DFT results

Calculations on MnCo$_{7}$ (No. 225) with LDA+SOC yield a total magnetic moment per atom of 1.2 Bohr magnetons per atom.
Calculations on In$_{7}$P$_{2}$As$_{3}$Sb$_{2}$ (No. 160) (uniaxial [0001] strain of +1.5%) with DFT (PBEsol) yield an atomic volume of 29 Å³ per atom.
Calculations on Sn$_{8}$GeSi$_{7}$ (No. 81) with PET-OMat-S (machine-learned potential) yield an elastic stiffness coefficient c$_{44}$ of 41.20 GPa, a Voigt-Reuss-Hill Poisson ratio ν$_{VRH}$ of 0.239, a Vickers hardness (empirical model) of 4.955 GPa, a longitudinal sound velocity v$_{l}$ (polycrystalline) of 4.593 km s⁻¹, an isotropic aggregate V$_{S}$ of 2.689 km s⁻¹ and a θ$_{D}$ from elastic constants of 292.8 K.
Calculations on Ru$_{2}$FeAl (No. 225) ((110) in-plane biaxial strain of +1.6%) with DFT (PBEsol) (remark: not the ground state) yield an orbital magnetic moment μ$_{L}$ of the most magnetic species of 0.077 μ_B, an E$_{strained}$ − E$_{unstrained}$ of 9.012 meV/atom and a half-trace of the in-plane stress tensor (compression negative) of 6.913 GPa.
With revTPSS, we obtain for VWCN (No. 156) a D(E) averaged from about 0.2 eV below to about 0.2 eV above E$_{F}$ of 0.553 states/eV per atom.
With DFT (LDA), we obtain for Ru$_{2}$Ir$_{3}$Co (No. 38) (uniaxial [100] strain of +1%) a calculated band-gap energy of 0.0 eV.
Calculations on Al$_{2}$STe$_{2}$ (No. 44) with PET-OMAD-S (machine-learned potential) (remark: without LO-TO splitting) yield an ω$_{max}$(Γ) of 458 cm-1.
Calculations on Ba$_{2}$PH (No. 129) with DFT (r2SCAN) yield an E$_{form}$ of -1.0 eV/atom.
Calculations on Cd4MgPbSe4Te2 (Pmm2) (at 3 GPa) with hybrid DFT (HSE06) yield a calculated band-gap energy of 1.6 eV.
With MS1, we obtain for CaAt2 (P-3m1) a directionally averaged hole effective mass (harmonic mean) of 0.660 m_0.
Calculations on RbIn$_{3}$I$_{4}$ (No. 65) with DFT (r2SCAN) yield an atomic volume of 45 Å³ per atom.
With DFT (PBEsol), we obtain for BaCa$_{2}$Zn$_{2}$CdSn (No. 160) an atomic volume of 28 Å³ per atom.
Calculations on manganese disulphide (No. 164) ((0001) in-plane biaxial strain of +3.6%) with hybrid DFT (HSE06) yield a total magnetic moment per atom of 1.0 Bohr magnetons per atom.
With DFT (PBEsol), we obtain for Li$_{2}$SiSe$_{3}$ (No. 36) a median ħω of optical transitions of 5.711 eV.
Calculations on MgMn$_{7}$S$_{4}$Se$_{4}$ (No. 156) with DFT (r2SCAN) (remark: not the ground state) yield a highest spin magnetic moment among all atomic sites of 4.497 μ_B.
With hybrid DFT (HSE06), we obtain for Au$_{5}$Zn$_{4}$Pb (No. 123) a D(E) averaged from about 0.2 eV below to about 0.2 eV above E$_{F}$ of 0.236 states/eV per atom.